First-principles data

ordered In₀.₈Ga₀.₂As₀.₂Sb₀.₈ (Imm2) by SevenNet-0 (machine-learned potential) → enthalpy of formation -0.14 eV/atom
aluminum gold boride AlAuB₄ (P6/mmm) by RPA@r2SCAN → enthalpy of formation 0.24 eV/atom
Ni₃Cu₂ intermetallic (R3̄m) by AM05 (remark: doubtful: it includes the strain energy of another functional's geometry) → enthalpy of formation 0.01 eV/atom
RuRhNiAg intermetallic (Cmm2) by PET-OMat-S (machine-learned potential) → enthalpy of formation 0.37 eV/atom
Al2Cu (I4/mmm) by GGA-PBEsol → enthalpy of formation -0.10 eV/atom; vs experiment: Al2Cu (θ, I4/mcm): formation enthalpy = -40.2 kJ/mol
ScPtCo₂ intermetallic (P4/mmm) by HSE → enthalpy of formation -0.71 eV/atom
ordered HgS₀.₅Se₀.₅ (R3m), 38% unlike-species pairs, R3m ordering by PBEsol+D3 (remark: doubtful: it includes the strain energy of another functional's geometry) → enthalpy of formation -0.29 eV/atom
Ru₅Au intermetallic (P4/mmm) by HSE → enthalpy of formation 0.26 eV/atom
TaW₇ intermetallic (I4/mmm) by HSE → enthalpy of formation -0.06 eV/atom
WAu₃ intermetallic (Pmmn) by PET-OMat-S (machine-learned potential) → enthalpy of formation 0.48 eV/atom
strontium ruthenium selenide SrRu₂Se₆ (P3̄1m) by MACE-MPA-0 (machine-learned potential) → enthalpy of formation -0.53 eV/atom
Mo2TiSiC4 (P3m1) by OFR2 → enthalpy of formation 0.09 eV/atom